{"formula": "Cs₂SnClBr₅", "sg": "I4mm, #107", "xc": "PET-MAD-S 1.6 (machine-learned potential)", "GH [GPa]": 6.41, "E_VRH [GPa]": 16.17, "elastic tensor component C11 [GPa]": 21.41, "elastic tensor component C12 [GPa]": 4.47, "elastic tensor component C13 [GPa]": 7.95, "elastic tensor component C33 [GPa]": 18.02}
{"formula": "RhCoInAl", "sg": "F4̄3m, #216", "xc": "vdW-DF3-opt1", "remark": "without LO-TO splitting", "highest optical phonon frequency at Γ [cm-1]": 262}
{"formula": "Fe₅WSi₄", "sg": "P4/mmm, #123", "xc": "PET-OMat-S (machine-learned potential)", "elastic tensor component C44 [GPa]": 128.6, "Poisson's ratio (Voigt–Reuss–Hill average)": 0.273, "vL (polycrystal) [km/s]": 6.974, "transverse elastic wave velocity in the polycrystal [km/s]": 3.899, "Debye temperature derived from elastic moduli [K]": 581.2}
{"formula": "LaIn₂BiSe₄", "sg": "P2/m, #10", "xc": "MACE-MPA-0 (machine-learned potential)", "average volume per atom [A^3/atom]": 31.5}
{"formula": "K₂CuC₂O₆", "sg": "Fdd2, #43", "xc": "r2SCAN+D3(BJ)", "magnetic moment per atom [μB per atom]": 0.09}
{"formula": "ZrSiC2", "sg": "R3m", "xc": "HSE06 hybrid DFT", "calculated energy gap [eV]": 0.33}
{"formula": "CsTaAs₂O₈", "sg": "C2/m, #12", "case": "(010) in-plane biaxial strain of +1%", "xc": "HSE06 hybrid DFT", "calculated smallest direct gap [eV]": 5.127, "strain energy [meV/atom]": 0.142, "mean in-plane normal stress in the tension-positive convention [GPa]": 0.398}
{"formula": "PdCu", "sg": "R3̄m, #166", "xc": "mBEEF", "remark": "doubtful: it includes the strain energy of another functional's geometry", "ΔE relative to the CsCl-type structure [meV/atom]": 26.53}
{"formula": "SmB₅C", "sg": "P4mm, #99", "case": "(001) in-plane biaxial strain of +0.5%", "xc": "DFT (PBEsol)", "magnetic moment per atom [μB per atom]": 0.85}
{"formula": "SrZn5", "sg": "F-43m", "xc": "r2SCAN meta-GGA", "E_form [eV atom⁻¹]": -0.04}
{"formula": "Al2NbB4", "sg": "Immm", "xc": "DFT-LDA", "DOS within ~0.2 eV of EF [states/eV per atom]": 0.226}
{"formula": "In₃Ga₂As₃Sb₂", "sg": "Imm2, #44", "xc": "DFT (PBEsol)", "average volume per atom [A^3/atom]": 28.4}